Simulation summary

formula	space group	case	functional	largest spin moment on one atom [μB]
VSe	Cmcm	-	LDA	2.106
Li₂FeBr₄	Cmmm	-	r2SCAN+rVV10	3.608
PuOI	P4/nmm	atomically thin sheet, 1 monolayer	HSE12s	4.966
K2FeGeTe4	I-42m	-	MS-PBEl	3.397